Simulation summary

formula	case	functional	remark	²⁹Si isotropic hyperfine coupling constant [MHz]	A_dip(²⁹Si) (A∥ = A_iso + 2A_dip) [MHz]
4H-SiC	Si-on-C antisite neighboring a Cl atom occupying a C lattice site, 4H polytype, charge +2, spin 1/2, on the hexagonal site of C and the quasi-cubic site of C, about Cs symmetry, nucleus: Si with 4 C at 1.88 to 1.89 Å and 1 Si at 2.64 Å, 2.64 Å from the atom with the most spin, mean of 2 alike	r²SCAN on HSE06 geometries	the isotropic part lacks core polarization	-28.2	-0.65